Simulation summary

r2SCAN gives La12Ni6Zn (space group Im-3) a heat of formation of -0.23 eV atom⁻¹.
r2SCAN predicts that Pd5Pt4 (space group I4/mmm) has a heat of formation of 0.01 eV atom⁻¹.